DFT-HSE06 gives substitutional C on the P site adjacent to antisite P on the In sublattice in zinc-blende indium(III) phosphide (charge 0, spin 1/2, about Cs symmetry, nucleus: In with 4 P at 2.56 to 2.57 Å, 6.57 Å from the atom with the most spin) (remark: the isotropic part lacks core polarization) an isotropic part of the ¹¹⁵In hyperfine interaction of 84.9 MHz and an axial component of the ¹¹⁵In hyperfine tensor, (A∥ − a_iso)/2 of 3.11 MHz.
r²SCAN on HSE06 geometries gives substitutional P on the O site in bixbyite indium(III) oxide in Ia-3 (charge +2, spin 1/2, about C1 symmetry, nucleus: In with 5 O at 2.09 to 2.22 Å and 1 P at 2.64 Å, 2.64 Å from the atom with the most spin) (remark: this charge is never the stable one; the isotropic part lacks core polarization) an isotropic part of the ¹¹⁵In hyperfine interaction of 17.2 MHz and an axial component of the ¹¹⁵In hyperfine tensor, (A∥ − a_iso)/2 of 12.2 MHz.